Calculated properties

Crystal, Case, Method, Remark, Result
a-InZnO (In:Zn = 1:3), "Zn atom (bonded to 4 O; to 5 O without the defect; 1.96 Å from the defect) at an O vacancy holding one H (charge -1; as H on metal; the missing O was bonded to 1 In and 3 Zn; nearest metals In at 1.7 Å, Zn at 1.9 Å, Zn at 2.0 Å, Zn at 2.2 Å and Zn at 3.1 Å)", r2SCAN meta-GGA, "such values missed their lab check; a learned potential made the glass; it may ionize in a larger cell; metals trap two of the electrons, and in HSE06 such forms are almost never as stable as charge +1", nuclear quadrupole coupling constant C_Q of ⁶⁷Zn -17.3 MHz; quadrupolar asymmetry parameter η_Q 0.20
gaseous PO2(OH), name: hydroxodioxophosphorus, binary-encounter-Bethe (BEB) theory on Hartree-Fock orbitals with an ωB97M-V threshold, not checked against measurements, electron-impact TICS at 15 eV 0.165 Å²; electron-impact TICS at 20 eV 1.10 Å²